When hafnium tungstate (P-3m1) is calculated with PBE0-1/3, the theoretical energy band gap is 6.84 eV.
We ran r2SCAN meta-GGA on Fr3Cs3H2Br4 (C2/m) (remark: without LO-TO splitting) and found that its maximum zone-center phonon frequency (no LO-TO splitting) is 528 cm^-1.
When marcasite-type FeSe2 (Pnnm) is calculated with r2SCAN meta-GGA, the incompressibility is 126 GPa. As measured, it has a bulk modulus of 121.6 GPa (marcasite type (ferroselite), single crystal, 298 K, second-order Birch-Murnaghan fit to 46 GPa, X-ray diffraction under pressure).
We ran DFT (PBEsol) on K<sub>2</sub>AsOF<sub>5</sub> (I4mm) and found that its G<sub>VRH</sub> is 9.01 GPa, its Hill Young's modulus E<sub>H</sub> is 23.37 GPa, its second-order elastic constant C<sub>11</sub> is 33.30 GPa, its second-order elastic constant C<sub>12</sub> is 12.45 GPa, its second-order elastic constant C<sub>13</sub> is 13.05 GPa and its second-order elastic constant C<sub>33</sub> is 28.81 GPa.
When ReNi<sub>5</sub> (P-62m) is calculated with r2SCAN meta-GGA (remark: without LO-TO splitting), the maximum zone-center phonon frequency (no LO-TO splitting) is 290 cm^-1.
We ran PET-MAD-S 1.6 (machine-learned potential) on NaLiSnF<sub>6</sub> (P312) and found that its G<sub>VRH</sub> is 29.39 GPa, its Hill Young's modulus E<sub>H</sub> is 74.86 GPa, its second-order elastic constant C<sub>11</sub> is 82.28 GPa, its second-order elastic constant C<sub>12</sub> is 32.85 GPa, its second-order elastic constant C<sub>13</sub> is 42.99 GPa and its second-order elastic constant C<sub>33</sub> is 98.93 GPa.
We ran r2SCAN+D4+SOC on BeCd4SSe4 (R3m) and found that its theoretical minimum direct band gap is 1.205 eV.
We ran DFT (PBEsol) on ScZn<sub>3</sub>GaO<sub>6</sub> (R3m) (remark: without LO-TO splitting) and found that its maximum zone-center phonon frequency (no LO-TO splitting) is 639 cm^-1.
When chalcopyrite cadmium silicon phosphide (+1.5% [100] uniaxial strain) is calculated with HSE06 hybrid DFT, the theoretical energy band gap is 1.96 eV. Experimentally, unstrained CdSiP2 (chalcopyrite, I-42d) has a band gap of 2.2 eV (298 K).
We ran DFT (PBEsol) on CaAuSi (P4/nmm) (lattice fixed to that of CaRhSi) and found that its ρ<sub>0λ</sub> along c is 31.24 10⁻¹⁶ Ω m².
We ran r2SCAN meta-GGA on magnesium selenate (I-4) ((001) in-plane biaxial strain of +0.75%) and found that its lowest zone-center optical phonon frequency (negative if imaginary) is 99.61 cm^-1, its relative permittivity ε<sub>r</sub> (electronic contribution, averaged over directions) is 2.104, its orientationally averaged refractive index in the long-wavelength limit is 1.451 and its linear birefringence (e-ray index minus o-ray index) is 0.002.
We ran G0W0+BSE on Li<sub>2</sub>MgHgF<sub>6</sub> (R3) and found that its binding energy of the first direct exciton is 1.798 eV, its lowest dipole-allowed exciton energy is 4.260 eV and its BSE refractive index at 589 nm is 1.542.
We ran SCAN+rVV10 on strontium zinc oxide (P3<sub>1</sub>21) and found that its formation energy per atom is -2.37 eV per atom.
When Mg<sub>2</sub>Pd<sub>3</sub>Sn<sub>2</sub> (R3m) is calculated with DFT (PBEsol), the atomic volume is 18.1 Å³ per atom.
We ran DFT-LDA on CsTlSe (P4/nmm) and found that its formation energy per atom is -0.85 eV per atom.
We ran r2SCAN meta-GGA on Pb<sub>4</sub>SSe<sub>2</sub>Te (R3m) (at 3 GPa) and found that its atomic volume is 28.4 Å³ per atom.
When Rh<sub>2</sub>Pd<sub>3</sub> (I4/mmm) (lattice fixed to that of Rh<sub>2</sub>Ni<sub>3</sub>) is calculated with r2SCAN meta-GGA (remark: without LO-TO splitting), the maximum zone-center phonon frequency (no LO-TO splitting) is 328 cm^-1.
When Al4PAsSb2 (Amm2) is calculated with r2SCAN meta-GGA, the lowest zone-center optical phonon frequency (negative if imaginary) is 57.94 cm^-1, the directionally averaged lattice thermal conductivity κ<sub>L</sub> at 300 K is 38.87 W/(m·K) and the mean κ<sub>lat</sub> of the monoisotopic crystal at T = 300 K is 39.87 W/(m·K).
We ran r2SCAN meta-GGA on Sc<sub>3</sub>PdGa<sub>3</sub>Ge<sub>2</sub> (P-62m) and found that its formation energy per atom is -0.78 eV per atom.
When Ca<sub>4</sub>Mg<sub>2</sub>BiAsSb<sub>2</sub> (Pm) is calculated with PET-MAD-S 1.6 (machine-learned potential), the atomic volume is 28.8 Å³ per atom.
We ran DFT (PBEsol) on Cu<sub>6</sub>In<sub>2</sub>N (Fm-3m) and found that its lowest zone-center optical phonon frequency (negative if imaginary) is 54.41 cm^-1.
When Ti<sub>6</sub>SiAs (Pm-3) is calculated with DFT (PBEsol), the atomic volume is 15.1 Å³ per atom.
We ran PET-OMat-S (machine-learned potential) on Y<sub>2</sub>Ni<sub>2</sub>Te (P-6m2) (remark: without LO-TO splitting) and found that its maximum zone-center phonon frequency (no LO-TO splitting) is 238 cm^-1.
When Mg<sub>6</sub>CuZn (I4/mmm) is calculated with DFT (PBEsol), the theoretical energy band gap is 0.00 eV.